MoSi2-type Cr2Al, +1.6% biaxial strain parallel to (110) by HSE -> softest optical mode frequency at q = 0 (negative if unstable) 233.9 cm-1